Computed values

With r²SCAN+rVV10, we obtain for the reaction O-Al(OH)(OiPr)* + H2O → O-Al(OH)2* + iPrOH (co-reactant's ligand exchange; following O-H* + AlMe2(OiPr) → O-AlMe(OiPr)* + CH4 and then O-AlMe(OiPr)* + H2O → O-Al(OH)(OiPr)* + CH4; the grafted Al is bonded to one O and one OH of the surface) on SiO2(101) (α-cristobalite, 4.9 single silanols/nm²) (computational cell spanning 1.63 nm^2) (remark: not checked against measurements) an adsorption energy prior to reaction (negative values indicate binding) of -1.05 eV, an overall reaction energy ΔE (isolated reactants → isolated products) of 0.17 eV, a ΔE (separated reactants → adsorbed products, before desorption) of -0.85 eV and a gaseous product desorption energy of 1.02 eV.
With r²SCAN+rVV10, we obtain for the etch step (*N)2SiF2 + H2O(g) → (*N)SiF2(OH) + *NH (H2O breaking the Si-N back bond; once the site has reacted with 1 HF) on β-Si3N4(10-10) with 4.5 × 10¹⁴ NH2/cm² and 4.5 × 10¹⁴ NH/cm² (lateral cell size: 1.32 nm²) (remark: not checked against measurements) a pre-reaction adsorption energy (negative = favorable) of -0.71 eV and a product energy relative to the separated reactants of -0.46 eV.
Calculations on the reaction O-AlMeCl* + H2O → O-AlCl(OH)* + CH4 (co-reactant's ligand exchange; following O-H* + AlMe2Cl → O-AlMeCl* + CH4; the grafted Al is bonded to one O and one OH of the surface) on amorphous HfO2 with a surface OH density of 6.7 nm⁻² (computational cell spanning 1.19 nm^2) with rev-vdW-DF2//r²SCAN+rVV10 (remark: not checked against measurements; one patch of a glass that a learned potential made) yield an adsorption energy prior to reaction (negative values indicate binding) of -0.71 eV, an overall reaction energy ΔE (isolated reactants → isolated products) of -1.68 eV, a ΔE (separated reactants → adsorbed products, before desorption) of -1.94 eV and a gaseous product desorption energy of 0.26 eV.
With r²SCAN+rVV10, we obtain for the reaction GeH3CH3(g) → GeH2CH3* + H* (dissociative adsorption) at the two atoms of one dimer (bare Ge and bare Ge) on clean Ge(001)-2×1 (2.56 nm² cell) (remark: not checked against measurements) an adsorption energy prior to reaction, negative for binding of -0.57 eV and a reaction energy from separated reactants to product of -1.76 eV.
With rev-vdW-DF2//r²SCAN+rVV10, we obtain for the reaction NH3 → NH2* + H* (dissociative adsorption) on adsorbate-free Rh(111) (0.99 nm² simulation cell) (remark: not checked against measurements; its electronic state is in doubt; r2SCAN+rVV10's magnetism here may be an artefact) an adsorption energy prior to reaction, negative for binding of -1.13 eV and a reaction energy from separated reactants to product of -0.96 eV.
With HSE06-D3(BJ)//r²SCAN+rVV10 with a ωB97M-V cluster correction, we obtain for the reaction SiH3CH3(g) → SiH2CH3* + H* (dissociative adsorption; SiH2CH3 goes to the C atom and H to the Si atom) at two bonded surface atoms (bare Si and bare C) on otherwise hydrogen-terminated 4H-SiC(11-20) surface (computational cell spanning 1.07 nm^2) (remark: not checked against measurements) an adsorption energy prior to reaction (negative values indicate binding) of -0.63 eV and a reaction energy ΔE (separated reactants → product) of -2.93 eV.
With HSE06-D3(BJ)//r²SCAN+rVV10, we obtain for the ligand transfer F* + AlF(CH3)2 → CH3* + AlF2(CH3), which hands CH3 to a top Li atom (originally bonded to 5 F) on (100) LiF surface (in-plane supercell area: 1.18 nm2) (remark: not checked against measurements) a pre-reaction adsorption energy, negative for a bound state of -1.73 eV and an overall reaction energy, separated reactants to separated products of 1.55 eV.
Calculations on the reaction Si-H* + PCl3 → Si-PCl2* + HCl (ligand exchange on a hydrogen-ended surface) on Si(100)-(2×1) with a monolayer of hydrogen (one H on every dimerized Si) (computational cell spanning 1.18 nm^2) with HSE06-D3(BJ)//r²SCAN+rVV10 with a CCSD(T) cluster correction (remark: not checked against measurements) yield an adsorption energy prior to reaction (negative values indicate binding) of -0.39 eV, an overall reaction energy ΔE (isolated reactants → isolated products) of -0.33 eV, a ΔE (separated reactants → adsorbed products, before desorption) of -0.47 eV and a gaseous product desorption energy of 0.15 eV.
With RPBE//r²SCAN+rVV10, we obtain for the reaction H2O(g) + Cl* → OH* + HCl(g) (exchange with a surface group; the molecule's H atom bonds to the surface group's Cl atom, and the rest of the molecule stays on the surface) at a surface Al atom on otherwise bare AlN(10-10) (next to an H-covered N atom, in-plane cell area 1.23 nm²) (remark: not checked against measurements) an adsorption energy prior to reaction, negative for binding of 0.32 eV, a reaction energy ΔE, separated reactants → separated products of 0.61 eV, a reaction energy ΔE, separated reactants → adsorbed products (before desorption) of 0.28 eV and a product desorption energy of 0.33 eV.
Calculations on the etch step *Ru + *OH + HF(g) → *Ru-F + H2O(g) (HF turning OH into H2O; once the site has reacted with 1 HF) on RuO2 (110) surface, no adsorbates (in-plane supercell area: 1.18 nm2) with r²SCAN+rVV10 (remark: not checked against measurements; r2SCAN+rVV10's magnetism here may be an artefact) yield a pre-reaction adsorption energy, negative for a bound state of -1.14 eV, an overall reaction energy, separated reactants to separated products of 1.28 eV, a most favorable ΔE_r among the sites examined, with reactants and products both at infinite separation of 0.20 eV and a reaction energy before product desorption, relative to the separated reactants of -1.13 eV.
With ωB97M-V//r²SCAN+rVV10, we obtain for the ligand transfer F* + SnCl2 → Cl* + SnFCl, which hands Cl to a top Zn atom (originally bonded to 4 F and 1 O) on fluorine-passivated wurtzite ZnO(10-10) with 11.9 fluorine atoms per nm² (in-plane supercell area: 1.34 nm2) (remark: not checked against measurements; the surface is metastable, as it has a lower form) a pre-reaction adsorption energy, negative for a bound state of -1.41 eV, an overall reaction energy, separated reactants to separated products of -0.33 eV, a reaction energy before product desorption, relative to the separated reactants of -1.87 eV and an E_des of the gaseous product of 1.54 eV.
Calculations on the etch step *In + *AsH2 + HF(g) → *In-F + AsH3(g) (HF turning AsH2 into AsH3, with its F going to In; once the site has reacted with 2 HF) on bare (110)-oriented In0.5Ga0.5As substrate (lateral cell size: 1.46 nm²) with r²SCAN+rVV10 (remark: not checked against measurements; the alloy is an ordered stand-in) yield a pre-reaction adsorption energy (negative = favorable) of -0.62 eV, an overall reaction energy (isolated reactants to isolated products) of -0.06 eV, an energy of the adsorbed products relative to the separated reactants of -1.05 eV and a desorption energy of the gas-phase product of 0.99 eV.